Computed values

formula, space group, system, method, result, measured
Y6WO12, R-3, -, HSE06+BSE, binding energy of the first direct exciton 1.120 eV; first bright exciton energy EX 4.111 eV; BSE refractive index at 589 nm 2.157, -
RbCsMgCl4, "I4mm, No. 107", -, HSE06+BSE, binding energy of the first direct exciton 1.103 eV; first bright exciton energy EX 5.308 eV; BSE refractive index at 589 nm 1.767, -
silica, "P6_322, No. 182", +3.38% shear strain between [11-20] and [1-100], G0W0+BSE, binding energy of the first direct exciton 1.482 eV; BSE refractive index at 589 nm 1.491, "unstrained SiO2 (quartz, P3121): refractive index = 1.543 (single crystal, at 755 nm); unstrained SiO2 (α-quartz, P3121): exciton binding energy = 0.6 eV (single crystal, approximate, absorption edge minus first exciton peak)"
alpha-vanadium pentoxide, "Pmmn, No. 59", +1% biaxial strain in the (001) plane, HSE06+BSE, binding energy of the first direct exciton 1.186 eV; first bright exciton energy EX 2.899 eV, -